Within HSE, the (100) surface of orthorhombic InGaAlAs3 [Imm2, No. 44] (film thickness 8.3 Å) is found to have an EA of 3.71 eV.

Within GGA-PBEsol, the (11-20) surface of β-sodium disulfide (film thickness 4.5 Å) is found to have an EA of 1.99 eV.

The (10-10) surface of hexagonal magnesium sulphide [P63mc, No. 186] (film thickness 10.5 Å) was studied in GGA-PBE, where its EA equals 3.97 eV.

Within PBE+D3(BJ), a nanosheet of gamma-gallium(II) selenide (1L nanosheet) is found to have an EA of 3.80 eV. When GaSe (phase not stated) is measured, the electron affinity is 3.35 eV.

Within r2SCAN+D3(BJ), a nanosheet of monoclinic Mo2SSe2Te [P21/m, No. 11] (2-layer-thick film) is found to have an EA of 4.13 eV.

Within AM05, the (11-20) surface of trigonal MgCdSe2 [P3m1, No. 156] (film thickness 8.6 Å) is found to have an EA of 3.88 eV.

A nanosheet of monoclinic BiSbSe2Te [C2/m, No. 12] (2-layer-thick film) was studied in PBE+D3(BJ), where its EA equals 4.75 eV.

The (11-20) surface of rhombohedral LGSe [R3m, No. 160] (film thickness 12.2 Å) was studied in r2SCAN+D3(BJ), where its EA equals 4.57 eV.

Within vdW-DF-cx, a nanosheet of rhombohedral Hg2PI [R3m, No. 160] (2-layer-thick film) (remark: doubtful: the k-points may have missed a band edge, or a crossing of bands) is found to have an EA of 3.57 eV.

Within HSE, the (110) surface of NaCl-type sodium hydride (film thickness 6.8 Å) is found to have an EA of 1.10 eV.

Within GGA-PBEsol, a nanosheet of Ga2TeSe (remark: doubtful) is found to have an EA of 3.83 eV.

The (11-20) surface of wurtzite cadmium telluride [P63mc, No. 186] (film thickness 11.5 Å) was studied in optB88-vdW, where its EA equals 4.10 eV. Experimentally, CdTe (zinc blende, F-43m) has an electron affinity of 4.3 eV.

Within GGA-PBE, the (11-20) surface of CuPt-ordered InGaSb2 [R3m] (6.8 Å film) is found to have an EA of 4.43 eV.

A nanosheet of rhombohedral AsSbSeTe2 [R3m, No. 160] (3-layer-thick film) was studied in PBE+D3(BJ), where its EA equals 4.22 eV.

A nanosheet of hafnium disulphide was studied in TPSS, where its EA equals 5.12 eV.

A sheet of Mo3WS4Te4 was studied in GGA-PBE (remark: doubtful), where its EA equals 4.78 eV.